tetragonal NbSiC2 (P-4m2) was studied in GGA-PBE (remark: without LO-TO splitting), where its highest-frequency Γ mode without LO–TO splitting equals 686 cm⁻¹.
SiSn (Fmmm) was studied in rSCAN (remark: without LO-TO splitting), where its highest-frequency Γ mode without LO–TO splitting equals 425 cm⁻¹.
monoclinic Ni2PdPtGe4 (Pm) was studied in TPSS (remark: doubtful: it includes the strain energy of another functional's geometry), where its formation enthalpy equals -0.37 eV per atom.
Within GGA-PBE, hexagonal Pt4GeSi (P-6m2) is found to have a DOS within ~0.2 eV of EF of 0.454 states/eV per atom.
Within LAK, monoclinic AlScO3 (Cm) (-2.4% strain along the [100] axis, no transverse cell relaxation) (remark: doubtful) is found to have a me* of 1.66 mₑ.
MgZnGe2O6 (R3) was studied in rigid-ion Morse (force field), where its G_VRH equals 89.67 GPa, its Young's modulus E in the Hill approximation equals 232.3 GPa, its elastic tensor component C11 equals 383.4 GPa, its elastic tensor component C12 equals 147.9 GPa, its elastic tensor component C13 equals 88.78 GPa and its elastic tensor component C33 equals 309.0 GPa.
Within PET-OMAD-S+D3(BJ) (machine-learned potential), rhombohedral Sn3GeO8 (R-3) is found to have a G_VRH of 112.8 GPa, a Young's modulus E in the Hill approximation of 289.1 GPa, an elastic tensor component C11 of 388.6 GPa, an elastic tensor component C12 of 161.0 GPa, an elastic tensor component C13 of 116.8 GPa and an elastic tensor component C33 of 414.7 GPa.
Within PBE0@PBE, monoclinic SnCO4 (Cc) is found to have a computed energy band gap of 4.83 eV.
Within PET-OMat-S (machine-learned potential), B2 MnNi (applied [001]–[110] shear of +4.5%) is found to have an E(ε) − E(0) of 7.680 meV per atom and a shearing stress of 4.452 GPa.
Within rVV10, trigonal Ge2As2Te5 (P-3m1) (under biaxial strain of +2.4% in the (0001) plane) is found to have an a of 4.326 Å, a unit-cell edge length c of 16.50 Å, a D_calc of 5.794 g cm⁻³, an average nearest-neighbor distance of 2.990 Å, a shortest Te–neighbor distance in the first coordination shell of 2.921 Å and a maximum distance from Te to its first-shell neighbors of 3.118 Å. In the lab, unstrained Ge2As2Te5 (trigonal, P-3m1) shows a = 4.084, c = 17.01 Å and a density of 6.3 g/cm³ (X-ray density).
cubic Al4CdMgO8 (F-43m) was studied in r²SCAN, where its atomic volume equals 10.0 Å³ per atom.
2H-WSe2 (P63/mmc) (uniaxial strain ε = +1.6% along [1-100]) was studied in vdW-DF-cx, where its E(ε) − E(0) equals 2.906 meV per atom and its uniaxial stress (tension positive) equals 2.906 GPa.